Computed values

Within r²SCAN+U, β-FeSO4 is found to have a heat of formation of -1.6 eV atom⁻¹. When FeSO4 (phase not stated) is measured, the formation enthalpy is -928.4 kJ/mol (298 K).

orthorhombic Al2Mo3O12 was studied in r2SCAN meta-GGA, where its heat of formation equals -2.5 eV atom⁻¹.

rhombohedral BaCaPdAl in R3m was studied in r²SCAN+rVV10, where its heat of formation equals -0.4 eV atom⁻¹.

A statistically disordered mixed crystal of Ti2AlC0.5N0.5 in P6_3/mmc was studied in r2SCAN meta-GGA, where its heat of formation equals -1.1 eV atom⁻¹.

A statistically disordered mixed crystal of Mn0.5Mg0.5V2O6 in C2/m was studied in r²SCAN+U, where its heat of formation equals -2.4 eV atom⁻¹.

Within r²SCAN+rVV10, a statistically disordered mixed crystal of ZnTeS (S fraction 0.111) in F-43m is found to have a heat of formation of -0.6 eV atom⁻¹.

Within r²SCAN+U, a statistically disordered mixed crystal of (Fe0.375In0.625)2O3 in R-3c is found to have a heat of formation of -1.8 eV atom⁻¹.

CoTeO4 in P2/m was studied in r²SCAN+U+rVV10, where its heat of formation equals -1.1 eV atom⁻¹.

A statistically disordered mixed crystal of RhAl0.233Zn0.767 in Pm-3m was studied in r2SCAN meta-GGA, where its heat of formation equals -0.6 eV atom⁻¹.

Within r2SCAN meta-GGA, a statistically disordered mixed crystal of Sr0.65Ca0.35WO4 in I4_1/a is found to have a heat of formation of -2.9 eV atom⁻¹.

Within r2SCAN meta-GGA, orthorhombic Ho2FeC4 in Ibam is found to have a heat of formation of -0.4 eV atom⁻¹.

Within r2SCAN meta-GGA, cubic ZnBe3Te4 in P-43m is found to have a heat of formation of -0.5 eV atom⁻¹.

monoclinic CsHgI2F in P2_1/m was studied in r²SCAN+rVV10, where its heat of formation equals -1.4 eV atom⁻¹.

A statistically disordered mixed crystal of Ba0.9Ca0.1MoO4 in I4_1/a was studied in r2SCAN meta-GGA, where its heat of formation equals -2.8 eV atom⁻¹.

A statistically disordered mixed crystal of Ga0.933Ru0.067Sb in F-43m was studied in r²SCAN+rVV10, where its heat of formation equals -0.1 eV atom⁻¹.

triclinic Ag3AuF12 in P-1 was studied in r2SCAN meta-GGA, where its heat of formation equals -1.2 eV atom⁻¹.